carbon-doped oxide (SiCOH) with two CH3 for every three Si (amorphous Si27C18O45H54 model), reaction Si-O + HF → Si-F + H-O of one molecule with one Si-O bond, one bond selected for low ETS, r = 1.63 Å, θ(Si–O–Si) = 134°, nearest neighbors of attacked Si: 3 O and 1 C, of leaving O: 2 Si / rev-vdW-DF2 on r2SCAN+rVV10 geometries (remark: not checked against measurements; the glass is a bond-switching model) / reactant complex energy with respect to the isolated molecule and the empty glass: -0.35 eV
hydrogenated amorphous silicon-carbon alloy (a-SiC:H) with 42 at.% H (model composition Si40C44H60), reaction Si-Si + NH3 → Si-NH2 + H-Si of one molecule with one Si-Si bond, at a representative 2.31 Å Si–Si bond, attacked Si coordinated by 1 H, 2 C and 1 Si, leaving Si by 2 C and 2 Si at 103°, 113° and 114° to the bond / PBE0-D3(BJ) on r2SCAN+rVV10 geometries (remark: not checked against measurements; the glass is a bond-switching model) / reactant complex energy with respect to the isolated molecule and the empty glass: -0.10 eV
hydrogenated amorphous silicon carbon nitride (SiCN:H) with 39 at.% H (model composition Si36N22C28H54), reaction Si-C + H2 → Si-H + H-C of one molecule with one Si-C bond, for cleavage of one typical Si–C bond of length 1.92 Å, Si center bound to 2 N and 2 C, departing C bound to 4 Si, angles at C of 98°, 106° and 108° to the bond / rev-vdW-DF2 on r2SCAN+rVV10 geometries (remark: not checked against measurements; the glass is a bond-switching model) / reactant complex energy with respect to the isolated molecule and the empty glass: -0.14 eV
amorphous SiOₓ with x = 1.5 (modelled as Si44O66), reaction Si-Si + HF → Si-F + H-Si of one molecule with one Si-Si bond, at one 2.37 Å bond picked for a low product, with the attacked Si bonded to 3 O and 1 Si, and the leaving Si to 2 O and 2 Si at angles of 99°, 109° and 117° to the bond / r2SCAN on r2SCAN+rVV10 geometries (remark: not checked against measurements; the glass is a bond-switching model) / reactant complex energy with respect to the isolated molecule and the empty glass: -0.18 eV
borophosphosilicate glass with three B and two P to 14 Si (modelled as Si28B6P4O75), reaction B-O + NH3 → B-NH2 + H-O of one molecule with one B-O bond, at one 1.37 Å bond picked for a low transition state, with the attacked B bonded to 3 O, and the leaving O to 1 B and 1 Si at an angle of 144° to the bond / r2SCAN on r2SCAN+rVV10 geometries (remark: not checked against measurements; the glass is a bond-switching model) / reactant complex energy with respect to the isolated molecule and the empty glass: -0.26 eV
amorphous SiOCN network in which 11% of the atoms are hydrogen (simulation cell Si40O40N18C10H14), reaction Si-N + NH3 → Si-NH2 + H-N of one molecule with one Si-N bond, one site selected as typical, initial bond length 1.77 Å, attacked Si linked to 1 O and 3 N, leaving-group N to 3 Si at 119° and 122° to the bond being broken / r2SCAN+rVV10 (remark: not checked against measurements; the glass is a bond-switching model) / reactant complex energy with respect to the isolated molecule and the empty glass: -0.52 eV
a-SiN:H with 20 at.% H (Si44N62H26 model), reaction Si-H + H2S → Si-SH + H2 of one molecule with one Si-H bond, single site chosen for low product energy, bond length: 1.48 Å, attacked Si coordination: 1 H + 3 N, leaving H coordination: 1 Si / rev-vdW-DF2 on r2SCAN+rVV10 geometries (remark: not checked against measurements; the glass is a bond-switching model) / reactant complex energy with respect to the isolated molecule and the empty glass: -0.70 eV
OSG network (SiCOH) of composition Si32C16O48H32 whose bridging units are 25% CH2, reaction Si-C + H2 → Si-H + H-C of one molecule with one Si-C bond, for one representative 1.88 Å Si–C bond, attacked Si coordinated by 2 O and 2 C, leaving C by 2 H and 2 Si, at 107°, 108° and 118° to the breaking bond / rev-vdW-DF2 on r2SCAN+rVV10 geometries (remark: not checked against measurements; the glass is a bond-switching model) / reactant complex energy with respect to the isolated molecule and the empty glass: -0.10 eV
amorphous phase of HfO2, reaction Hf-O + H2 → Hf-H + H-O of one molecule with one Hf-O bond, at one representative 2 Å Hf–O bond, attacked Hf coordinated by 5 O, leaving O by 4 Hf at 102°, 108° and 123° to that bond / r2SCAN on r2SCAN+rVV10 geometries (remark: not checked against measurements; a learned potential made the glass; other bonds change too; the search is unsure in glasses with a metal) / reactant complex energy with respect to the isolated molecule and the empty glass: 1.36 eV
P-doped amorphous SiO2 (PSG) with eight Si atoms for every P atom (simulation cell Si32P4O74), reaction P-O + NH3 → P-NH2 + H-O of one molecule with one P-O bond, one scissile bond of 1.59 Å selected for a low-lying transition state, with 4 O around the target P and 2 P around the leaving O, whose other bond is at 132° to it / PBE0-D3(BJ) on r2SCAN+rVV10 geometries (remark: not checked against measurements; the glass is a bond-switching model) / reactant complex energy with respect to the isolated molecule and the empty glass: -0.31 eV
amorphous HfAl2O5, reaction Hf-O + H2O → Hf-OH + H-O of one molecule with one Hf-O bond, at one 2 Å bond picked as typical, with the attacked Hf bonded to 7 O, and the leaving O to 1 Al and 2 Hf at angles of 103° and 121° to the bond / PBE0-D3(BJ) on r2SCAN+rVV10 geometries (remark: not checked against measurements; a learned potential made the glass; the search is unsure in glasses with a metal) / reactant complex energy with respect to the isolated molecule and the empty glass: 0.16 eV
amorphous phase of Si2N2O, reaction Si-O + HBr → Si-Br + H-O of one molecule with one Si-O bond, site selected as typical, Si–O distance 1.64 Å, first shell of 1 O and 3 N for the attacked Si and 2 Si for the leaving O, Si–O–Si = 126° / rev-vdW-DF2 on r2SCAN+rVV10 geometries (remark: not checked against measurements; a learned potential made the glass) / reactant complex energy with respect to the isolated molecule and the empty glass: 0.30 eV